crystal & space group & case & functional & remark & E_vac − EF [eV] \\
\hline
YScCu(110) & I4mm, no. 107 & 14.1 Å slab & DFT (r2SCAN) & - & 3.0 \\
LaPdIn2 & Cmcm & (001) surface, 14.9 Å film & hybrid DFT (HSE06) & - & 3.9 \\
orthorhombic Ti3Sn(010) & - & 15.6 Å slab & r²SCAN+D3(BJ) & - & 4.0 \\
BaLa2Co(11-20) & P-3m1, no. 164 & 4.1 Å slab & DFT (r2SCAN) & - & 2.4 \\
TiMoC & R3m & (11-20) surface, 9.1 Å film & MS-PBEl & - & 3.2 \\
In3B2PAs4(100) & Imm2, no. 44 & 5.7 Å slab & hybrid DFT (HSE06) & doubtful & 4.7 \\
Cu2ZrS3 & - & I incorporated on the S sublattice (next to 2 Cu and 2 Zr) in a sheet, substitution level 1/18 & hybrid DFT (HSE06) & doubtful & 4.5 \\
IrSbP(010) & P21/c, no. 14 & 9.3 Å slab & DFT (r2SCAN) & - & 4.9 \\